Computed values

When SnGeSi6O16 [C2] is calculated with PBEsol, the me* is 0.79 mₑ.